{"formula": "tetragonal rutile O2Sn", "case": "carbon replacing oxygen, charge -1, spin 1/2, about C2v symmetry, nucleus: Sn with 6 O at 1.99 to 2.08 Å, 4.72 Å from the atom with the most spin", "xc": "PBEsol on HSE06 geometries", "remark": "the isotropic part lacks core polarization", "isotropic ¹¹⁹Sn hyperfine coupling constant A_iso [MHz]": 52.8, "axial hyperfine parameter b(¹¹⁹Sn) in A∥ = a + 2b [MHz]": 0.67}
{"formula": "bixbyite In2O3", "sg": "Ia-3", "case": "Sn on In's site next to a vacancy of In, charge -1, spin 1/2, on the In site with 6 O at a mean 2.18 Å and the In site with 6 O at a mean 2.19 Å, about C1 symmetry, nucleus: Sn with 6 O at 1.99 to 2.15 Å, part of the defect, 5.36 Å from the atom with the most spin", "xc": "HSE06 hybrid DFT", "remark": "this charge is never the stable one; the isotropic part lacks core polarization", "isotropic ¹¹⁹Sn hyperfine coupling constant A_iso [MHz]": 0.91, "axial hyperfine parameter b(¹¹⁹Sn) in A∥ = a + 2b [MHz]": -0.21}
{"formula": "InGaZnO4", "sg": "P2/m", "case": "Sn on In's site next to a vacancy of In, Ga and Zn ordered in rows, charge -1, spin 1/2, on the In site with 6 O at a mean 2.19 Å and the In site with 6 O at a mean 2.19 Å, about C1 symmetry, nucleus: Sn with 6 O at 1.98 to 2.19 Å, part of the defect, 5.31 Å from the atom with the most spin", "xc": "r2SCAN on HSE06 geometries", "remark": "the isotropic part lacks core polarization", "isotropic ¹¹⁹Sn hyperfine coupling constant A_iso [MHz]": 2.72, "axial hyperfine parameter b(¹¹⁹Sn) in A∥ = a + 2b [MHz]": -0.20}
{"formula": "wurtzite OZn", "case": "tin replacing zinc, charge +1, spin 1/2, about C3v symmetry, nucleus: Sn with 4 O at 2.01 to 2.02 Å, part of the defect and with the most spin", "xc": "r2SCAN on HSE06 geometries", "remark": "probably depends on the cell's size; the isotropic part lacks core polarization", "isotropic ¹¹⁹Sn hyperfine coupling constant A_iso [MHz]": -6979, "axial hyperfine parameter b(¹¹⁹Sn) in A∥ = a + 2b [MHz]": -0.47}
{"formula": "monoclinic HfO2", "case": "tin replacing hafnium, charge -1, spin 1/2, about C1 symmetry, nucleus: Sn with 6 O at 2.06 to 2.37 Å, part of the defect and with the most spin", "xc": "DD-PBE0 on HSE06 geometries", "remark": "this charge is never the stable one; the isotropic part lacks core polarization", "isotropic ¹¹⁹Sn hyperfine coupling constant A_iso [MHz]": -25504, "axial hyperfine parameter b(¹¹⁹Sn) in A∥ = a + 2b [MHz]": -71.3}
{"formula": "low quartz (O2Si)", "case": "pair made of tin replacing silicon and a vacant oxygen site, charge +1, spin 1/2, about C1 symmetry, nucleus: Sn with 3 O at 1.93 to 1.95 Å, part of the defect and with the most spin", "xc": "r2SCAN on HSE06 geometries", "remark": "this charge is never the stable one; the isotropic part lacks core polarization", "isotropic ¹¹⁹Sn hyperfine coupling constant A_iso [MHz]": -13605, "axial hyperfine parameter b(¹¹⁹Sn) in A∥ = a + 2b [MHz]": -343}
{"formula": "c-Si", "case": "pair made of a substitutional tin atom and an interstitial fluorine atom, charge 0, spin 1/2, about Cs symmetry, nucleus: Sn with 1 F at 2.20 Å and 3 Si at 2.51 Å, part of the defect and with the most spin", "xc": "PBEsol on HSE06 geometries", "remark": "this charge is never the stable one; probably depends on the cell's size; the isotropic part lacks core polarization", "isotropic ¹¹⁹Sn hyperfine coupling constant A_iso [MHz]": -821, "axial hyperfine parameter b(¹¹⁹Sn) in A∥ = a + 2b [MHz]": -104}